Computed values

Calculations on BaGe2O5 (space group Cmce) with r2SCAN+rVV10 yield a cell volume per atom of 12 Å3/atom.
With DFT-r2SCAN, we obtain for monoclinic Pt3Si an electrical resistivity due to phonon scattering at room temperature in the direction of highest conductivity, calculated with r²SCAN of 22.43 μΩ·cm.
Calculations on HfPS (space group Immm, #71) with DFT-HSE06 yield a ΔEf of -1.4 eV per atom.
With a calculation of effective masses (r2SCAN on HSE06+D3's structure, without spin-orbit coupling), we obtain for ZnCl2 (space group I-42d, #122) an electron DOS mass of 0.44 m₀, a valence-band DOS effective mass of 3.72 m₀, an average hole effective mass of 2.01 m₀, a minimum interband spacing to the next-higher band over near-edge electron states of 2.08 eV, a minimum directional electron effective mass of 0.45 m₀ and an electron effective mass in the heaviest direction of 0.45 m₀.